Calculated properties

methylated a-SiO2 (SiOCH model) with 2.8 Si-CH3 and 1.4 OH per nm², reaction O-H* + Hf(NMe2)4 → O-Hf(NMe2)3* + HNMe2 (Hf(NMe2)4 = tetrakis(dimethylamido)hafnium) at a full inhibitor layer of (dimethylamino)trimethylsilane (bound by SiMe3(NMe2) + H* → SiC3H9* + C2H7N; 0.7 per nm²), supercell area 1.45 nm², p_gas = 10 Pa
functional: transition-state theory on rev-vdW-DF2//r2SCAN+rVV10
remark: not checked against measurements; from a constrained structure, not a true saddle; one patch of a glass that a learned potential made; the slab may have a lower form; the top may be a constrained point on the way into the layer; with estimated vibrations
log10 of the site-normalised net rate (s⁻¹) at 150 °C, parallel reactions not considered: -4.8
log10 of the site-normalised net rate (s⁻¹) at 250 °C, parallel reactions not considered: -4.9
log10 of the site-normalised net rate (s⁻¹) at 350 °C, parallel reactions not considered: -5.0